Calculated properties

DFT-PBEsol run on ZnCo3Te4O12 in P-1 (remark: not the ground state) finished: Hill shear modulus = 52.54 GPa, VRH Young's modulus = 136.6 GPa, highest Γ-point phonon frequency of the simulation cell = 640.1 cm^-1, highest spin magnetic moment among all atomic sites = 2.499 Bohr magnetons, energy of mixing ΔE_mix (reference states: CoTeO3 and ZnTeO3, both in space group Pnma) = 1.783 meV per atom, VRH Poisson's ratio = 0.300
DFT-PBEsol run on Pb2HgS2I2 in C2/m, #12 finished: Hill shear modulus = 9.93 GPa, VRH Young's modulus = 25.83 GPa, VRH Poisson's ratio = 0.301, longitudinal sound speed in the polycrystalline material = 2.228 km/s, transverse wave speed cT in a polycrystalline solid = 1.189 km/s
PET-OMat-S (machine-learned potential) run on NdRu2CP in Cmcm, #63 finished: Hill shear modulus = 77.54 GPa, VRH Young's modulus = 203.4 GPa, highest Γ-point phonon frequency of the simulation cell = 852.0 cm^-1, VRH Poisson's ratio = 0.312, longitudinal sound speed in the polycrystalline material = 5.796 km/s, transverse wave speed cT in a polycrystalline solid = 3.032 km/s
PET-OMat-S (machine-learned potential) run on TiInNi2O6 in R3, #146 finished: Hill shear modulus = 28.51 GPa, VRH Young's modulus = 80.65 GPa, highest Γ-point phonon frequency of the simulation cell = 640.4 cm^-1, energy of mixing ΔE_mix (reference states: InNiO3 and TiNiO3, both in space group R3c) = 7.471 meV per atom, VRH Poisson's ratio = 0.414, longitudinal sound speed in the polycrystalline material = 5.815 km/s
PET-OMat-S (machine-learned potential) run on Cd2HgZn3Se6 in P3m1 finished: Hill shear modulus = 18.82 GPa, VRH Young's modulus = 49.92 GPa, elastic stiffness coefficient c11 = 71.05 GPa, elastic stiffness coefficient c12 = 36.08 GPa, elastic stiffness coefficient c13 = 31.46 GPa, elastic stiffness coefficient c33 = 91.71 GPa
MACE-MPA-0 (machine-learned potential) run on YSc2N3 in P4/nmm finished: Hill shear modulus = 145.1 GPa, VRH Young's modulus = 343.9 GPa, elastic stiffness coefficient c11 = 383.9 GPa, elastic stiffness coefficient c12 = 72.81 GPa, elastic stiffness coefficient c13 = 92.69 GPa, elastic stiffness coefficient c33 = 352.4 GPa
GFN1-xTB (tight binding) run on SnGe2Si5 in P-42m finished: Hill shear modulus = 36.20 GPa, VRH Young's modulus = 94.25 GPa, elastic stiffness coefficient c11 = 116.3 GPa, elastic stiffness coefficient c12 = 60.26 GPa, elastic stiffness coefficient c13 = 61.57 GPa, elastic stiffness coefficient c33 = 114.3 GPa
DFT-PBEsol run on Sr4PSbICl in P2/m, #10 finished: Hill shear modulus = 14.85 GPa, VRH Young's modulus = 37.77 GPa, highest Γ-point phonon frequency of the simulation cell = 219.2 cm^-1, VRH Poisson's ratio = 0.272, longitudinal sound speed in the polycrystalline material = 3.431 km/s, transverse wave speed cT in a polycrystalline solid = 1.920 km/s
MACE-MPA-0 (machine-learned potential) run on MgPdNiIn in F-43m, #216 finished: Hill shear modulus = 33.57 GPa, VRH Young's modulus = 91.08 GPa, elastic stiffness coefficient c11 = 122.7 GPa, elastic stiffness coefficient c12 = 97.24 GPa, elastic stiffness coefficient c44 = 62.78 GPa, VRH Poisson's ratio = 0.356
PET-OMat-S (machine-learned potential) run on ordered Ta0.5Nb0.5As0.75P1.25 in P1, #1 finished: Hill shear modulus = 83.68 GPa, VRH Young's modulus = 206.3 GPa, highest Γ-point phonon frequency of the simulation cell = 346.2 cm^-1, energy of mixing ΔE_mix (reference states: TaNbAs4 and TaNbP4, both in space group Cm) = 11.83 meV per atom, VRH Poisson's ratio = 0.233, longitudinal sound speed in the polycrystalline material = 5.653 km/s
PET-OMat-S (machine-learned potential) run on Th3Pt4 in R-3 finished: Hill shear modulus = 24.83 GPa, VRH Young's modulus = 69.94 GPa, elastic stiffness coefficient c11 = 151.2 GPa, elastic stiffness coefficient c12 = 107.8 GPa, elastic stiffness coefficient c13 = 112.7 GPa, elastic stiffness coefficient c33 = 178.4 GPa
PET-OMat-S (machine-learned potential) run on Hf2FeCu in Fm-3m, #225 finished: Hill shear modulus = 44.20 GPa, VRH Young's modulus = 120.3 GPa, elastic stiffness coefficient c11 = 192.6 GPa, elastic stiffness coefficient c12 = 119.3 GPa, elastic stiffness coefficient c44 = 50.12 GPa, VRH Poisson's ratio = 0.360
MACE-MPA-0 (machine-learned potential) run on BaSrMgS2I2 in I4mm, #107 finished: Hill shear modulus = 17.09 GPa, VRH Young's modulus = 43.77 GPa, highest Γ-point phonon frequency of the simulation cell = 343.3 cm^-1, energy of mixing ΔE_mix (reference states: Ba2MgS2I2 and Sr2MgS2I2, both in space group I4/mmm) = 5.006 meV per atom, VRH Poisson's ratio = 0.281, longitudinal sound speed in the polycrystalline material = 3.613 km/s
PET-OMAD-S (machine-learned potential) run on Pb4SnSTe4 in Cm, #8 finished: Hill shear modulus = 19.97 GPa, VRH Young's modulus = 51.86 GPa, VRH Poisson's ratio = 0.299, longitudinal sound speed in the polycrystalline material = 2.965 km/s, transverse wave speed cT in a polycrystalline solid = 1.589 km/s, elastic Debye temperature θD = 167.7 K
PET-OMat-S (machine-learned potential) run on AgCuAlInTe4 in I-4 finished: Hill shear modulus = 16.73 GPa, VRH Young's modulus = 44.43 GPa, energy of mixing ΔE_mix (reference states: AgCuAl2Te4 and AgCuIn2Te4, both in space group I-42m) = -3.181 meV per atom, VRH Poisson's ratio = 0.328, longitudinal sound speed in the polycrystalline material = 3.458 km/s, transverse wave speed cT in a polycrystalline solid = 1.749 km/s
DFT-HSE06 run on CsBiSTe in R3m finished: Hill shear modulus = 16.58 GPa, VRH Young's modulus = 42.29 GPa, elastic stiffness coefficient c11 = 54.50 GPa, elastic stiffness coefficient c12 = 18.72 GPa, elastic stiffness coefficient c13 = 19.97 GPa, elastic stiffness coefficient c33 = 55.90 GPa